Task: estimate the PBE0-D3(BJ)//ωB97X-D3(BJ) result for the gas-phase reaction e + C3H6 → CH3⁺ + C2H3 + 2e (parent molecule: propene).
Answer: thermochemical threshold Eth(0 K) 14.23 eV

Q: What does transition-state theory on r²SCAN+rVV10 give for the reaction MoCl5 → MoCl4* + Cl* at a full inhibitor layer of diethyl sulfide (bound by Et2S → C2H5S* + C2H5*; 2.7 per nm²) on bare W(110) (1.48 nm² cell, gas at 10 Pa) (remark: not checked against measurements; from a constrained structure, not a true saddle; the inhibitors move aside, over an unknown barrier; with estimated vibrations)?
A: The Arrhenius activation energy for reaction from the adsorbed state (400 °C) is 0.71 eV, the log10 of the pre-exponential factor for the reaction from the adsorbed state in s⁻¹ at 400 °C is 13.2, the log10 of the forward rate constant from the adsorbed state (s⁻¹) at 400 °C is 7.9, the log10 kr (reverse reaction, kr in s⁻¹) at 400 °C is 12.0 and the log10(forward TOF / s⁻¹) at 400 °C, without the back reaction is 4.1.

Task: estimate the CCSD(T)//PBE0-D3(BJ) result for the gas-phase reaction AsH2Cl → AsH + HCl (remark: not checked against measurements).
Answer: enthalpy change of the reaction at 298 K 158.2 kJ mol⁻¹

Task: estimate the r²SCAN-D4//ωB97X-D3(BJ) result for the gas-phase dissociative ionization e⁻ + HfEtCl2 → HfEtCl⁺ (rearranged) + Cl + 2 e⁻ (remark: not checked against measurements).
Answer: thermochemical threshold Eth(0 K) 11.81 eV

Task: estimate the HSE06 hybrid DFT result for a F–vacancy defect pair (FO–VO) in α-quartz silica (charge 0, spin 1/2, about C1 symmetry, nucleus: O with 2 Si at 1.62 to 1.65 Å, 1.65 Å from the atom with the most spin, the higher in isotropic coupling's size of 2 such).
Answer: principal component of A(¹⁷O) with the smallest absolute value -2.41 MHz, intermediate-magnitude principal value of the ¹⁷O hyperfine tensor -3.33 MHz, largest-magnitude principal value of the ¹⁷O hyperfine tensor -30.8 MHz and core correction A1c to the ¹⁷O Fermi-contact hyperfine coupling 7.16 MHz

Q: What does r2SCAN meta-GGA give for an O atom (neighbours Ga at 1.80 Å (which has 4 O), Zn at 1.96 Å (4 O), In at 2.16 Å (6 O); H at 2.27 Å; 2.28 Å from the defect) at interstitial H (charge -1; as H on metal; nearest metals In at 1.8 Å, In at 2.0 Å, Ga at 2.8 Å, In at 3.1 Å and Zn at 3.2 Å) in amorphous In-Ga-Zn oxide (In:Ga:Zn = 2:2:1) (remark: such values missed their lab check; a learned potential made the glass; usually not the lowest form at this charge)?
A: The ¹⁷O quadrupole coupling constant (C_Q) is 5.89 MHz and the ηQ is 0.40.

Task: estimate the harmonic transition-state theory on RPBE//rev-vdW-DF2 result for loss of one H atom from adsorbed CH2NH2 to the surface, forming CHNH2* and H*, on Si-terminated WSi2(112) in the tetragonal phase (remark: the surface itself rearranges; the barrier may be too low, as DFT didn't follow the whole path).
Answer: log10 of the reverse rate coefficient in s⁻¹ per surface site at 300 °C, for unit coverages of the reacting species 5.7

Q: What does LAK on r²SCAN geometries give for a Zn atom (bonded to 4 O; 3.16 Å from the defect) at interstitial H (charge -1; as H on metal; nearest metals Zn at 1.6 Å, In at 2.1 Å, Zn at 2.5 Å, Ga at 2.5 Å and Zn at 3.2 Å) in amorphous InGaZnO_x (In/Ga/Zn molar ratio 2/1/2) (remark: such values missed their lab check; a learned potential made the glass; usually not the lowest form at this charge; includes a lasting rearrangement of the glass)?
A: The C_Q (e²qQ/h) of ⁶⁷Zn is 13.8 MHz.

Task: estimate the r²SCAN-D4//ωB97X-D3(BJ) result for the gas-phase ion-pair formation e⁻ + ZnCl(OtBu) → ZnCl⁻ + OtBu⁺ (rearranged) + e⁻ (remark: not checked against measurements).
Answer: thermochemical threshold Eth(0 K) 7.36 eV

Task: estimate the r2SCAN meta-GGA result for an O atom (bonded to 2 Ga and 1 Zn; 3.26 Å from the defect) at interstitial H (charge -1; as H on metal; nearest metals Zn at 1.6 Å, Zn at 2.0 Å, Zn at 2.6 Å, Ga at 3.1 Å and Ga at 3.2 Å) in amorphous InGaZnO4 of low density (5.53 g/cm³) (remark: such values missed their lab check; a learned potential made the glass; usually not the lowest form at this charge).
Answer: ¹⁷O quadrupole coupling constant (C_Q) 4.80 MHz and ηQ 0.36

Q: What does r2SCAN meta-GGA give for an O atom (bonded to 4 In; 3.10 Å from the defect) at an O vacancy holding two H (charge +2; as one H on metal and a hydroxyl; the missing O was bonded to 4 In and 1 Zn; nearest metals Zn at 2.0 Å, In at 2.3 Å, In at 2.6 Å, In at 2.7 Å and In at 2.8 Å) in In-Zn-O in the amorphous phase (In:Zn at. ratio 5:1) (remark: such values missed their lab check; a learned potential made the glass)?
A: The ¹⁷O quadrupole coupling constant (C_Q) is -4.31 MHz and the ηQ is 0.82.

Q: What does B2GP-PLYP-D3(BJ)//ωB97X-D3(BJ) give for the gas-phase dissociation IrBr(CO)2 → Ir(CO)2 + Br (remark: not checked against measurements; includes a large, rough spin-orbit shift)?
A: The bond dissociation energy at 0 K is 3.49 eV.

Task: estimate the r²SCAN+rVV10//rev-vdW-DF2 result for the surface reaction CH2NH2(ads) → CH2NH(ads) + H(ads) on the Mo/N-terminated (001) plane of β-Mo2N (remark: not checked against measurements; the program warned about an electronic state).
Answer: reaction energy for separately adsorbed reactants and products -0.49 eV

Q: What does r²SCAN+rVV10 give for the band of the Si-H stretch of SiH3 bonded to Si (one mode per cell) at the reacting site after the step SiH4(g) → SiH3* + H* (at the two atoms of one dimer (bare Si and bare Si)) on clean Si0.75Ge0.25(001)-2×1 (simulation cell of 2.4 nm²) (remark: not checked against measurements; this method's intensities are noisy on Si and Ge, and weak ones by twofold or more; the product may have lower forms)?
A: The out-of-plane IR intensity per cell is 25 km/mol.

Task: estimate the r²SCAN+rVV10 result for the reaction SnH4(g) → SnH3* + H* (dissociative adsorption) at the two atoms of one dimer (bare Ge and bare Ge) on bare silicon (001) wafer surface, 2×1 reconstructed (surface supercell of 2.36 nm²).
Answer: new Sn-Ge bond length in the product 2.61 Å and new H-Ge bond length in the product 1.54 Å

Task: estimate the ωB97M-V//ωB97X-D3(BJ) result for gaseous SnCl2(NCO) (name: dichloro(isocyanato)tin) (remark: not checked against measurements).
Answer: AEA 4.19 eV

Task: estimate the harmonic transition-state theory on RPBE//rev-vdW-DF2 result for the reaction CH3CH(CH3)NC(CH3)NC(CH2)CH2* + O* → CH3CH(CH2)NC(CH3)NC(CH2)CH2* + OH* on Cu(111).
Answer: base-10 logarithm of the per-site forward rate constant in s⁻¹ at 200 °C and unit coverages 0.2, base-10 logarithm of the per-site forward rate constant in s⁻¹ at 300 °C and unit coverages 2.4, base-10 logarithm of the per-site forward rate constant in s⁻¹ at 400 °C and unit coverages 3.9 and log10 of the reverse rate coefficient in s⁻¹ per surface site at 300 °C, for unit coverages of the reacting species 4.5

Task: estimate the RPBE//rev-vdW-DF2 result for a (101)-oriented surface of pentamolybdenum trisilicide in I4/mcm, No. 140 (outer planes as cut: Si/Mo/Mo/Si at depths of 0.0/0.4/1.1/1.5 Å, axes: 9.7 × 9.7 × 4.9 Å) (remark: not checked against measurements).
Answer: work function φ 4.22 eV

Task: estimate the PBE0-D3(BJ)//ωB97X-D3(BJ) result for the gas-phase dissociation GaEt → Ga + C2H5 (remark: not checked against measurements).
Answer: bond dissociation energy at 0 K 2.33 eV

Task: estimate the r²SCAN+rVV10 result for Hf at the Bi position (HfBi) in BiSbTe3 in P2/m, No. 10 (ordered alloy).
Answer: closest hafnium–tellurium distance, charge state +1 2.91 Å and displacement of Hf from the lattice site in charge state +1 0.22 Å

Task: estimate the ωB97M-V//ωB97X-D3(BJ) result for the gas-phase ion-pair formation e⁻ + Hf(SiH3)Cl3 → HfCl3⁺ + SiH3⁻ + e⁻ (remark: not checked against measurements).
Answer: thermochemical threshold Eth(0 K) 9.00 eV

Q: What does PBEsol on HSE06 geometries give for N at the O position (NO) in zircon-type ZrSiO4 (charge 0, spin 1/2, about Cs symmetry, nucleus: O with 1 Si at 1.63 Å and 2 Zr at 2.13 to 2.29 Å, 2.86 Å from the atom with the most spin, mean of 2 alike)?
A: The isotropic ¹⁷O hyperfine constant A_iso is -2.14 MHz, the ¹⁷O dipolar hyperfine coupling T (A∥ = a_iso + 2T) is -2.49 MHz, the oxygen-17 quadrupole coupling constant (QCC) is -2.52 MHz and the net spin within the atom's Voronoi cell is 0.014 electrons.

Q: What does HSE06 hybrid DFT give for a P vacancy (VP) in indium phosphide (q = 0, S = 1/2, near-D2d symmetry) (remark: this charge is never the stable one; a mean over unlike nuclei or directions)?
A: The summed spin population Σρ(In) is 0.61 electrons and the summed spin population Σρ(P) is 0.40 electrons.

Q: What does PBE0-D3(BJ) on r²SCAN+rVV10 geometries give for one Xe atom in OSG network (SiCOH) of composition Si32C16O48H32 whose bridging units are 25% CH2 (remark: not checked against measurements; the glass is a bond-switching model)?
A: The 5-cell median of the bottleneck energy on the easiest permeation path through the glass, relative to the permeant in vacuum is 1.37 eV and the energy barrier for diffusion along the easiest path through the glass (highest point minus lowest-energy site, median of 5 supercells) is 1.62 eV.

Q: What does r²SCAN+rVV10 give for a parallel bilayer of PtS2 on GaS with its upper layer shifted 7/12 of the cell's long diagonal from AbbA AbC stacking (sites lettered from the bottom, anions in capitals, strained to a common lattice, AbbA BcA is at 1/3) (remark: not checked against measurements)?
A: The stacking energy ΔE referenced to AbbA BcA is 10.81 meV per unit cell, the vertical separation between the closest atomic planes of neighboring layers is 3.152 Å and the dipole potential step (upper vacuum relative to lower vacuum) is -99.2 mV.

Q: What does PW6B95-D3(BJ)//ωB97X-D3(BJ) give for the reactant complex of the gas-phase oxidative addition Rh(MeCp) + HI → RhH(MeCp)I (S = 1) (remark: not checked against measurements)?
A: The H − H(separated reactants) at 298 K is -77.1 kJ mol⁻¹.

Task: estimate the CCSD(T)//PBE0-D3(BJ) result for the gas-phase reaction TaCl5(C2H4) → TaCl5 + C2H4 (remark: not checked against measurements).
Answer: enthalpy of bond dissociation at 298 K 25.0 kJ mol⁻¹

Task: estimate the PBE0-D3(BJ) result for the gas-phase reaction TiCp2Cl2 + NH3 → TiCpCl2(NH2) + CpH (remark: not checked against measurements).
Answer: enthalpy change of the reaction at 298 K 38.3 kJ mol⁻¹ and ΔS of reaction at T = 298 K and p = 1 bar 42 J/(mol K)

Q: What does r²SCAN+rVV10//rev-vdW-DF2 give for cyclo[CH(SiI)CHCHCHCH]* → cyclo[CH(Si)CHCHCHCH]* + I* on Ru/Si-terminated CsCl-type RuSi(110) (remark: the same calculation in rev-vdW-DF2 missed its lab check; close to its periodic image, so may depend on the cell's size; the barrier may be far too high, as the path may not begin at the reactant's lowest pose; DFT didn't follow the whole path)?
A: The activation barrier relative to the adsorbed reactant is 0.46 eV.

Q: What does r²SCAN + a Boltzmann size-effect model give for Al5Mo in R-3c, No. 167 ((10-11) surface orientation, [-12-10] transport direction, no grain boundaries, purely diffuse surface scattering) (remark: not checked against measurements; its bulk resistivity comes from a calculation that missed its lab check)?
A: The thin-film resistivity at 295 K and 5 nm thickness is 44.5 uOhm cm, the thin-film resistivity at 295 K and 10 nm thickness is 32.7 uOhm cm and the thin-film resistivity at 295 K and 20 nm thickness is 26.4 uOhm cm.

Task: estimate the HSE06 (relaxed in HSE06) result for nitrogen substituting for oxygen in amorphous indium zinc oxide with In:Zn = 1:3 (at an O site with original bond lengths of 1.95, 1.99 and 2.04 Å (Zn–O) and 2.08 Å (In–O)) (remark: a learned potential made the glass; not checked against measurements, and a related check on crystals missed; one site in one model; may include the glass's own relaxation).
Answer: donor ionization energy (0/1+) 0.34 eV, (1-/0) level's depth below the conduction band minimum 0.72 eV, (1-/1+) level relative to the valence band maximum 1.60 eV, (0/1+) level relative to the valence band maximum 1.79 eV and acceptor ionization energy (1-/0) 1.41 eV

Task: estimate the PBE0-D3(BJ)//ωB97X-D3(BJ) result for the gas-phase dissociative ionization e⁻ + FeCp(SiH3)(CO) → FeCp(SiH3) + CO⁺ + 2 e⁻ (remark: not checked against measurements).
Answer: thermochemical threshold Eth(0 K) 15.03 eV